First-principles data

DFT-PBEsol run on SnNi9Hf2 in P4/mmm, tetragonal, neutral Ni vacancy (V_Ni) (site 3 of 4), 48-atom supercell, elemental reference states finished: defect formation enthalpy ΔHf = 1.93 eV